Simulation summary

## the 180° domain wall on (10-10) in R3c LiTaO3, the X wall, at +3% biaxial strain across the polar axis
PBEsol results
wall width 2ξ of a tanh profile: 2.6 Å

## 180-degree domain wall lying in the (110) plane of tetragonal BaTiO3, equibiaxial strain of -0.5% transverse to the polar axis
r²SCAN results
remark: the same calculation in r2SCAN+rVV10 missed its lab check
wall width 2ξ of a tanh profile: 3.1 Å